Calculated properties

| crystal | space group | case | experiment | method | remark | result |
|---|---|---|---|---|---|---|
| monoclinic Hf2ZrS2Se4 | Cm | free-standing 2D crystal, 2 layers | - | hybrid DFT (HSE06) | - | calculated direct gap Eg,dir 2.126 eV |
| orthorhombic PdNiSi2 | Pmm2 | - | - | DFT (r2SCAN) | - | unit-cell parameter a 3.213 Å; b-axis lattice constant 3.269 Å; c-axis length 4.887 Å; theoretical density 7.158 g/cm^3; mean nearest-neighbour distance 2.354 Å; minimum atomic pair distance r_min 2.295 Å |
| monoclinic InTaS2Se2(0 0 1) | P2_1/c | 6.3 Å film | - | rev-vdW-DF2 | doubtful: it includes the strain energy of another functional's geometry | surface energy γ 0.4 J m-2 |
| trigonal In2Ga3AlN6 | P3m1 | neutral Ga-site vacancy (site 1 of 3), 36-atom cell | - | DFT (r2SCAN) | - | average outward displacement of the defect's nearest neighbors 0.258 Å; maximum host-atom displacement 0.355 Å |
| monoclinic ZrO2 | P21/c | (001) surface, 10.4 Å film | ZrO2 (monoclinic, P21/c): mean surface energy 1.9 J/m² (surface enthalpy, derived from calorimetric data) | LAK | doubtful: it includes the strain energy of another functional's geometry | surface energy γ 1.4 J m-2 |
| monoclinic ordered W0.5Mo0.5S2 | Cm | free-standing 2D crystal, 2 layers | - | hybrid DFT (HSE06) | doubtful | ionization potential (IP) 5.7 eV |
| 1T-HfSe2 | P-3m1 | sheet, 1 layer | - | rev-vdW-DF2 | - | directionally averaged hole effective mass (harmonic mean) 0.177 mₑ |
| rhombohedral ordered In0.5GaAl0.5O3 | R3 | neutral Ga-site vacancy (site 1 of 2), 40-atom cell | - | BLYP | - | net spin magnetic moment per cell 3 μB; largest atomic spin magnetic moment 0.407 μB |
| monoclinic CoPtGeSi(0 0 1) | P2_1 | 16.5 Å film | - | revPBE | doubtful: it includes the strain energy of another functional's geometry | surface energy γ 0.8 J m-2 |
| L12 MnPt3(1 1 1) | - | 4.5 Å film | - | LDA (VWN) | doubtful | magnetic moment per atom 1.1 Bohr magnetons per atom |
| hexagonal TaVN2(11-20) | P-6m2 | 5.7 Å film | - | DFT (r2SCAN) | - | DOS within ~0.2 eV of EF 0.357 states/eV per atom; spin polarisation near the Fermi level -19.61 %; largest atomic spin magnetic moment 1.211 μB |
| perovskite LaScO3 | - | - | - | DFT (PBE) | doubtful: it includes the strain energy of another functional's geometry | E_f -3.6 eV per atom |
| tetragonal Pt2Si(1 0 1) | - | 13.1 Å film | - | DFT (PBEsol) | - | DOS within ~0.2 eV of EF 0.268 states/eV per atom |
| MnP-type NiGe(1 0 0) | - | 10.8 Å film | - | DFT (PBE) | - | surface energy γ 1.7 J m-2 |
| CdSiP2 | - | thin (11-20)-oriented layer, about 8 Å thick (on the ordered crystal's own axes), with Sb for the outermost P | - | hybrid DFT (HSE06) | - | ionization potential (IP) 5.2 eV |
| tetragonal RuIr(1 1 0) | P4/mmm | 9.5 Å film | - | DFT (PBEsol) | - | surface energy γ 3.5 J m-2 |